Computed values

According to GAM, the (001) surface of HfTa5W6 in Immm (13.7 Å film) has a DOS within ~0.2 eV of EF of 1.019 states/eV per atom.

At the rev-vdW-DF2 level, trigonal Ni6AuAg3InSn in P3m1 (remark: doubtful: it includes the strain energy of another functional's geometry) shows a heat of formation of 0.06 eV/atom.

According to vdW-DF2, a (11-20) slab of rhombohedral MoGeO2 in R-3m (d_slab = 4.2 Å) (remark: doubtful: it includes the strain energy of another functional's geometry) has a γ_surf of 0.87 J/m^2.

At the r2SCAN meta-GGA level, a (100) slab of tetragonal InAlS2 in I4/mcm (d_slab = 11.7 Å) shows an average nearest-neighbour interatomic distance of 2.388 Å, a vertical distance between the film's topmost and bottommost nuclei of 10.11 Å and a shortest interatomic distance d_min of 2.256 Å.

At the HSE06 hybrid DFT level, tetragonal Ni2CuAl3 in P4/mmm shows a DOS within ~0.2 eV of EF of 0.238 states/eV per atom.

At the LAK level, a (110) slab of tetragonal TaRuAu in I4mm (d_slab = 9.3 Å) shows a computed Eg of 0.00 eV.

According to r2SCAN meta-GGA, the (10-10) surface of ZrPd4Al3 in R-3m (6.3 Å film) has an E_vac − EF of 3.96 eV.

At the PET-OMat-S (machine-learned potential) level, a (100) slab of tetragonal AgCu4Al2 in I4/mmm (d_slab = 6.0 Å) (remark: doubtful: the cells may differ in a second way, such as a distortion that only some of them made, so their differences needn't come from the stated change) shows a γ_surf of 1.45 J/m^2.